Simulation summary

intermetallic Hf8AgAu7In8 (space group Fmm2), near configuration | r2SCAN meta-GGA | interaction energy of the pair (negative for attraction): 0.000 eV
barium niobium silver oxide (BaNb6AgO9) (space group I212121), distant dopant pair | HSE06 hybrid DFT (remark: doubtful: it includes the strain energy of another functional's geometry) | interaction energy of the pair (negative for attraction): 0.164 eV
scandium silver oxide (ScAg5O9) (space group P1), near configuration | BEEF-vdW (remark: doubtful: it includes the strain energy of another functional's geometry) | interaction energy of the pair (negative for attraction): -0.200 eV
indium gallium tin phosphide (In6GaSnP6) (space group P1), near configuration | r2SCAN+SOC | interaction energy of the pair (negative for attraction): -1.029 eV
intermetallic VAu7Cu8 (space group Fmmm), near configuration | CHGNet 0.3.0 (machine-learned potential) | interaction energy of the pair (negative for attraction): 0.113 eV
Pt4Zr2S6AsSe5 (space group Cm), distant dopant pair | r2SCAN meta-GGA (remark: doubtful: it includes the strain energy of another functional's geometry) | interaction energy of the pair (negative for attraction): 1.458 eV
Nb6Pd3S16Br2 (space group P1), dopant pair: middle | OFR2 (remark: doubtful: it includes the strain energy of another functional's geometry) | interaction energy of the pair (negative for attraction): -0.186 eV
intermetallic Pd2Au16In9 (space group Cm), distant dopant pair | HSE06 hybrid DFT (remark: doubtful: it includes the strain energy of another functional's geometry) | interaction energy of the pair (negative for attraction): -0.069 eV
intermetallic Ta4CdRh11 (space group Ama2), distant dopant pair | r2SCAN meta-GGA (remark: doubtful) | interaction energy of the pair (negative for attraction): 0.056 eV
CaSr4B3PN5 (space group Pm), distant dopant pair | SevenNet-0 (machine-learned potential) (remark: doubtful: the cells may differ in a second way, such as a distortion that only some of them made, so their differences needn't come from the stated change) | interaction energy of the pair (negative for attraction): -0.872 eV
Ta6Y3ON11 (space group Cm), dopant pair: middle | HSE06 hybrid DFT (remark: doubtful: it includes the strain energy of another functional's geometry) | interaction energy of the pair (negative for attraction): 0.009 eV
Re3Cl8F (space group P1), close pair | SevenNet-0 (machine-learned potential) (remark: doubtful: it includes the strain energy of another functional's geometry) | interaction energy of the pair (negative for attraction): -0.505 eV